DFT results

According to DFT-r2SCAN, the (10-10) surface plane of hcp strontium (P63/mmc) (3.6 Å film) has a work function Φ of 2.58 eV. Experiment gives Sr (Fm-3m) a work function of 2.7 eV (photoelectric, photocathode table). According to rSCAN, a sheet of LuLaTe6 (under +2.4% of biaxial strain in its plane) (remark: doubtful) has a work function Φ of 5.23 eV. At the DFT-PBEsol level, the (100) surface of La2Co2O3Se2 (I4/mmm) (6.0 Å film) (remark: not the ground state) shows a work function Φ of 3.35 eV. At the DFT-PBE level, the (11-20) surface plane of CoPd (R-3m) (9.2 Å film) shows a work function Φ of 4.16 eV. At the DFT-PBEsol level, the (111) surface plane of Co3Mn (Pm-3m) (7.9 Å film) (remark: doubtful) shows a work function Φ of 5.33 eV. At the DFT-PBEsol level, a (111) film of Cu (about 10 Å thick) shows a work function Φ of 4.92 eV. At the PW91 level, the (11-20) surface plane of CdPb (P-6m2) (5.1 Å film) shows a work function Φ of 3.61 eV. At the DFT-PBEsol level, the (001) surface of rock-salt LaTe (Fm-3m) (6.4 Å film) shows a work function Φ of 3.22 eV. According to RPBE, the (100) surface plane of CoRuSi2V2 (Pmn21) (3.7 Å film) has a work function Φ of 4.38 eV. According to DFT-PBE, the (110) surface plane of Pd5Ti3 (P4/mmm) (4.7 Å film) has a work function Φ of 4.36 eV. At the PBE+SOC level, the (0001) surface plane of rhombohedral elemental antimony (R-3m) (11.0 Å film) shows a work function Φ of 4.37 eV. Experiment gives Sb (rhombohedral, R-3m) a work function of 4.6 eV. According to DFT-PBEsol, the (0001) surface plane of CNZr3 (R-3) (10.5 Å film) has a work function Φ of 4.63 eV. According to DFT-PBE, the (001) surface plane of Ag2Ni3Sn2 (C2/m) (10.2 Å film) has a work function Φ of 4.23 eV. According to DFT-r2SCAN, the (100) surface of TaNbN (P4/nmm) (4.7 Å film) has a work function Φ of 3.76 eV. At the PBE+D3 level, the (100) surface plane of AgAl (P2/m) (13.5 Å film) shows a work function Φ of 4.23 eV. According to vdW-DF, the (0001) surface plane of beta-tritin tetranitride (5.2 Å film) has a work function Φ of 5.67 eV. According to DFT-PBEsol, the (110) surface of GdYN2 (P4/mmm) (9.8 Å film) has a work function Φ of 2.90 eV. At the DFT-r2SCAN level, the (100) surface plane of AgPd3 (I4/mmm) (3.9 Å film) shows a work function Φ of 4.82 eV. At the RPBE level, a sheet of HfTeS2 (P21/m) (2 layers) shows a work function Φ of 4.49 eV. At the PBEsol+D3(BJ) level, the (100) surface plane of Al4Ba (I4/mmm) (11.3 Å film) shows a work function Φ of 3.54 eV. According to PBE+D3(BJ), a two-dimensional structure of SeTeZr (P3m1) (2 layers) (remark: doubtful) has a work function Φ of 5.00 eV. According to DFT-PBEsol, a Br substitutional on S (BrS) in a sheet of HfS2Se2Ti (under -1.6% of biaxial strain in its plane, 8.33% Br) (remark: doubtful) has a work function Φ of 5.22 eV. According to DFT-PBEsol, the (100) surface of IrCoNiSi6 (Imm2) (7.6 Å film) has a work function Φ of 5.02 eV. At the PBE+D3(BJ) level, the (001) surface plane of Ge3Sn (C2/m) (21.5 Å film, hydrogen-capped) shows a work function Φ of 4.07 eV. According to DFT-PBEsol, the (010) surface plane of HfSi2Ti (P21/m) (5.5 Å film) has a work function Φ of 4.04 eV. At the DFT (LDA) level, the (100) surface plane of CoNi2Si6 (Immm) (5.6 Å film) shows a work function Φ of 5.09 eV. At the DFT-PBE level, the (110) surface plane of CHfN2Zr2 (I4mm) (4.6 Å film) shows a work function Φ of 2.59 eV. At the DFT-HSE06 level, a neutral Sb antisite on the Te site (SbTe) (next to 4 Bi and 2 Sb) in a sheet of BiSbTe3 (20-atom cell) shows a work function Φ of 5.27 eV. According to DFT-PBE, the (010) surface plane of CHfSiTi (Pmc21) (4.8 Å film) has a work function Φ of 4.18 eV. At the DFT-PBE level, the (010) surface plane of GaSiTi2 (Pmc21) (5.1 Å film) shows a work function Φ of 4.39 eV. According to BLYP, the (001) surface plane of Al4Ni3 (C2/m) (9.1 Å film) has a work function Φ of 3.77 eV. At the DFT-PBEsol level, the (110) surface plane of wolfram (4.5 Å film) shows a work function Φ of 4.65 eV. Measurements on it find a work function of 5.22 eV (single crystal, (110) face, field emission).